Computed values

Compound, Space group, Method, Result, experiment
hafnium zirconium aluminum nitride (Hf2ZrAlN), "Cmcm, no. 63", r2SCAN, calculated density 9.62 g/cm³; E_compound − E_competing phases 1 meV/atom; cohesive energy per atom 6.42 eV atom⁻¹; DOS at the Fermi level 0.47 per eV per atom, -
GeAs2Te4, "R-3m, no. 166", r²SCAN+D4, calculated density 6.29 g/cm³; E_compound − E_competing phases 32 meV/atom, "density 6.26 g/cm³ (trigonal, X-ray density)"
NH4Cu4P4O12F4Cl, "P4/nmm, no. 129", r²SCAN+U+rVV10, calculated density 3.30 g/cm³; E_compound − E_competing phases 4 meV/atom, -
barium oxide (Ba3O), "Cmme, no. 67", r2SCAN, calculated density 3.20 g/cm³; E_compound − E_competing phases 19 meV/atom; cohesive energy per atom 3.61 eV atom⁻¹; DOS at the Fermi level 0.82 per eV per atom, -
Sc-Fe-Al compound ScFe4Al8, "I4/mmm, no. 139", r2SCAN, calculated density 4.36 g/cm³; E_compound − E_competing phases -32 meV/atom; cohesive energy per atom 4.33 eV atom⁻¹; DOS at the Fermi level 0.45 per eV per atom, -
Dy2MnPdO6, P21/c, r²SCAN+U, calculated density 8.45 g/cm³; E_compound − E_competing phases 75 meV/atom, -
Ti-Rh-Al compound TiRhAl5, "P4/mmm, no. 123", r2SCAN, calculated density 4.25 g/cm³; E_compound − E_competing phases 23 meV/atom; cohesive energy per atom 4.62 eV atom⁻¹; DOS at the Fermi level 0.36 per eV per atom, -
Ti2Sn3O10, Cmm2, r²SCAN+rVV10, calculated density 5.97 g/cm³; E_compound − E_competing phases 30 meV/atom; cohesive energy per atom 5.74 eV atom⁻¹, -
strontium magnesium fluoride (SrMg2F6), "P-31m, no. 162", r2SCAN, calculated density 3.39 g/cm³; E_compound − E_competing phases 21 meV/atom; cohesive energy per atom 5.11 eV atom⁻¹, -
SrNiSi3, I4mm, r2SCAN, calculated density 4.50 g/cm³; E_compound − E_competing phases 15 meV/atom; cohesive energy per atom 4.54 eV atom⁻¹; DOS at the Fermi level 0.31 per eV per atom, -
thallium cerium copper selenide (Tl2CeCu2Se4), "C2/m, no. 12", r2SCAN, calculated density 7.20 g/cm³; E_compound − E_competing phases -8 meV/atom; cohesive energy per atom 3.80 eV atom⁻¹, -
silver vanadium fluoride (Ag6VF12), "R-3, no. 148", r2SCAN, calculated density 5.41 g/cm³; E_compound − E_competing phases 17 meV/atom; cohesive energy per atom 3.45 eV atom⁻¹; DOS at the Fermi level 0.33 per eV per atom, -
NbPd7, I4/mmm, r2SCAN, calculated density 11.50 g/cm³; E_compound − E_competing phases 22 meV/atom; cohesive energy per atom 4.68 eV atom⁻¹; DOS at the Fermi level 0.41 per eV per atom, -
iron cobalt boride (Fe2CoB2), "P4/mbm, no. 127", r2SCAN, calculated density 7.36 g/cm³; E_compound − E_competing phases 27 meV/atom; cohesive energy per atom 5.52 eV atom⁻¹; DOS at the Fermi level 0.51 per eV per atom, -
2H-CuYO2, -, r2SCAN, calculated density 5.00 g/cm³; E_compound − E_competing phases 20 meV/atom; cohesive energy per atom 6.02 eV atom⁻¹, -
copper telluride (Cu2Te3), "Pmma, no. 51", r2SCAN, calculated density 6.76 g/cm³; E_compound − E_competing phases 86 meV/atom; cohesive energy per atom 2.91 eV atom⁻¹; DOS at the Fermi level 0.62 per eV per atom, -